Calculated properties

Task: estimate the DFT (LDA) result for tin replacing gallium (Sn_{Ga}) (14-fold site) in Rh2NiGa3 in P4/mmm (1-in-12 replacement).
Answer: density of states within about 0.4 eV of the Fermi level 0.464 states/eV per atom

Q: What does PBEsol+DMFT give for HfIrCoIn in Imm2?
A: The largest lasting moment of a d shell in the paramagnet is 0.826 μB, the largest instantaneous moment of a d shell is 1.559 μB and the mass enhancement of the quasiparticles is 2.564.

Task: estimate the DFT-r2SCAN result for nitrogen replacing oxygen (N_{O}) (3-fold site) in NaLa2C3O9F in P-6m2 (1-in-27 replacement).
Answer: net spin moment of the cell 1 μB and largest spin moment on one atom 0.450 μB

Q: What does DFT-r2SCAN give for the (001) surface of K2IrBr6 in C2/m (11.9 Å film)?
A: The mean distance to the nearest neighbour is 2.683 Å, the distance between the film's outermost nuclei is 9.448 Å and the shortest distance between two atoms is 2.458 Å.

Q: What does DFT-HSE06 give for a neutral gallium self-interstitial (Ga_{i}) in In3GaAs4 in Pmm2 (32-site supercell, all Δμ = 0 relative to the elemental phases) (remark: doubtful: it includes the strain energy of another functional's geometry)?
A: The formation energy is 2.70 eV.

Task: estimate the DFT-PBEsol result for the LaSc5Zn4(1 0 1) surface in P4/mmm (d_slab = 6.5 Å).
Answer: surface energy 1.47 J/m²

Q: What does AM05 give for TiNb2Ru3 in P-3m1?
A: The density of states within about 0.2 eV of the Fermi level is 1.346 states/eV per atom.

Task: estimate the AM05 result for the Hf6In5Sb(0 1 0) surface in Cmmm (d_slab = 6.6 Å).
Answer: density of states within about 0.2 eV of the Fermi level 0.895 states/eV per atom

Task: estimate the DFT-r2SCAN result for sulfur replacing selenium (S_{Se}) (next to 3 Cd and 1 Mg) in MgCd6ZnSe8 in I-4m2 (1-in-16 replacement).
Answer: mean distance from the doped site to its 4 nearest neighbours 2.533 Å and change in volume per atom -0.808 %

Q: What does DFT (LDA) give for Ga7BAs4Sb4 in Amm2?
A: The calculated gap between filled and empty levels is 0.083 eV.

Task: estimate the DFT-PBEsol result for the (101) surface of HfCuGe2 in P4/nmm (10.4 Å film).
Answer: work function 4.88 eV

Q: What does DFT-r2SCAN give for selenium replacing sulfur (Se_{S}) in PtSbS in P213 (1-in-8 replacement)?
A: The lattice constant a is 6.263 Å, the mean distance from the doped site to its 4 nearest neighbours is 2.624 Å and the change in volume per atom is 0.976 %.

Task: estimate the DFT-PBEsol result for the Ga2PSb(0 1 0) surface in Cm (d_slab = 6.1 Å).
Answer: surface energy 0.66 J/m²

Q: What does DFT-r2SCAN give for oxygen replacing nitrogen (O_{N}) (next to 1 Hf, 3 Nb and 2 Zr) in HfZrNb2N4 in P-1 (1-in-16 replacement)?
A: The substitution energy is -1.33 eV.

Task: estimate the rev-vdW-DF2 result for Al4Ta2C5 in C2/m.
Answer: density of states within about 0.4 eV of the Fermi level 0.153 states/eV per atom

Task: estimate the DFT-PBEsol result for IrRhCoAl3 in P4mm.
Answer: volume 12.6 Å³ per atom

Q: What does r²SCAN+D3(BJ) give for chlorine replacing selenium (Cl_{Se}) (site 1 of 2) in Sn3S4Se2 in P3m1 (1-in-14 replacement)?
A: The lattice constant a is 3.714 Å, the lattice constant c is 18.23 Å, the mean distance from the doped site to its 3 nearest neighbours is 2.762 Å and the change in volume per atom is 0.178 %.

Task: estimate the r²SCAN+rVV10 result for a sheet of MnCoNiSe3 in P21/m (1 layer) (remark: doubtful).
Answer: formation energy -0.32 eV per atom

Task: estimate the BEEF-vdW result for Mo4S6TeSe in P1.
Answer: calculated band gap 0.94 eV

Task: estimate the MS0 result for Sn3Ge3Se5Te in P1.
Answer: calculated widest gap near the Fermi level 0.254 eV and calculated gap between filled and empty levels 0.254 eV

Q: What does SevenNet-0 (machine-learned potential) give for the (11-20) surface of BaSrPtZn in R3m (8.9 Å film)?
A: The surface energy is 0.35 J/m².

Q: What does DFT-HSE06 give for a (110)-oriented slab of Y2RuCo (approximately 7 Å thick, with Fe on the outermost Co sites)?
A: The net magnetic moment is 0.60 μB per atom.

Q: What does DFT-PBEsol give for the YZr2Ga(0 1 0) surface in Cmcm (d_slab = 10.3 Å)?
A: The surface energy is 0.93 J/m².

Q: What does DFT-r2SCAN give for the W2Mo8Cr(0 0 1) surface in C2/m (d_slab = 13.4 Å)?
A: The surface energy is 3.73 J/m².

Q: What does vdW-DF2 give for the Ir3Si(1 0 1) surface in I4/mcm (d_slab = 10.9 Å)?
A: The work function is 5.08 eV.

Task: estimate the DFT-HSE06 result for chromium replacing molybdenum (Cr_{Mo}) (6-fold site) in HfMoCN in P31m (16.7% Cr substitution).
Answer: density of states within about 0.4 eV of the Fermi level 0.315 states/eV per atom

Task: estimate the HSE06+D3(BJ) result for a 2D form of VSn2S6 in R-3 (1 layer thick) (remark: doubtful).
Answer: work function 6.27 eV

Q: What does MS2 give for the MgCdTe2(1 1 0) surface in Pmn21 (d_slab = 11.9 Å)?
A: The calculated band gap is 2.15 eV.

Task: estimate the WC result for Cd substituting for In in InGa3P4 in Amm2 (1 in 4).
Answer: calculated widest gap near the Fermi level 0.855 eV and calculated gap between filled and empty levels 0.000 eV

Q: What does MACE-MPA-0 (machine-learned potential) give for a neutral Co vacancy (site 3 of 5) in NbCo3 in P3m1 (36-atom cell, Co-rich) (remark: not the ground state)?
A: The formation energy is 1.59 eV.

Task: estimate the DFT-PBEsol result for the orthorhombic AgInSe2(1 0 0) surface (d_slab = 11.0 Å).
Answer: electron affinity 4.82 eV

Q: What does DFT-r2SCAN give for a neutral indium monovacancy (V_{In}) (site 4 of 5) in In5Ga3As3Sb5 in Cm (32-site supercell, all Δμ = 0 relative to the elemental phases) (remark: doubtful)?
A: The formation energy is 2.43 eV.